Measurements on Pt3Si (phase not stated) find a formation enthalpy of -211 kJ/mol (298 K). When Pt3Si (Pm-3m) is calculated with DFT (PBE), the E_form is -0.32 eV atom⁻¹. We ran DFT (PBE) on the HgIn (11-20) surface (R-3m) and found that its work function Φ is 3.94 eV. When sodium bismuthate(V) (NaBiO3) (R3c) is calculated with HSE06 hybrid DFT, the E_form is -1.04 eV atom⁻¹. When InAlO3 (P63/mmc) is calculated with DFT (PBE), the density ρ is 5.61 g/cm^3, the decomposition energy (negative if stable) is 34 meV atom⁻¹ and the E_coh is 5.26 eV atom⁻¹. When PtCdSi (F-43m) is calculated with r2SCAN meta-GGA, the density ρ is 9.91 g/cm^3, the E_coh is 4.02 eV atom⁻¹ and the N(EF) is 0.401 per eV per atom. When BaGaSnH (P3m1) is calculated with r2SCAN+rVV10, the density ρ is 5.70 g/cm^3, the decomposition energy (negative if stable) is -16 meV atom⁻¹ and the E_coh is 3.41 eV atom⁻¹. We ran r2SCAN+rVV10 on NbOCl2F (Cmc21) and found that its E_form is -2.42 eV atom⁻¹. We ran HSE06 hybrid DFT on Ti-doped ZrO2 (isolated dopant, Δμ(O) = −3 eV) (remark: Fermi level 2 eV below the conduction edge) and found that its defect formation energy (DFE) is 0.410 eV. We ran VASP (PBEsol, Makov-Payne) on three-coordinated O vacancy next to La and Y dopants in HfO2 (Δμ(O) = −4 eV) and found that its energy depth of the first captured electron is 1.01 eV, its optical depth of the first trapped electron is 1.86 eV, its U value of the defect is 0.950 eV and its binding energy Eb is 1.74 eV. When Si: silicon with 1 P added and 3 Si removed, in charge state −1, structure 12a79b is calculated with our DFT code (PBEsol), the E − E_initial is 0.15 eV. When TaCo2Ni (R-3m) is calculated with r2SCAN meta-GGA, the density ρ is 12.54 g/cm^3, the decomposition energy (negative if stable) is 0 meV atom⁻¹, the E_coh is 5.70 eV atom⁻¹ and the N(EF) is 0.46 per eV per atom. When MgIn2O2Cl4 (C2/m) is calculated with vdW-DF-cx, the mean atomic volume is 20.2 Å³/atom.